Simulation summary

Ca$_4$Ba$_3$H$_{12}$BrCl(11$\bar{2}$0) slab (P$\bar{6}$) by DFT-r2SCAN → surface energy per unit area 0.41 J/m²